First-principles data

optB88-vdW//rev-vdW-DF2 gives Al(CH<sub>3</sub>)<sub>2</sub>Cl* → Al(CH<sub>3</sub>)Cl* + CH<sub>3</sub>* on Mo(321) (remark: this method puts whole depositions too far uphill) a reaction energy (each species adsorbed separately) of -0.50 eV.

r²SCAN+rVV10//rev-vdW-DF2 predicts that the reaction RuCl* + H* → Ru* + HCl* on Ru(0001) (remark: this method puts whole depositions too far uphill) has a reaction energy (each species adsorbed separately) of 2.01 eV.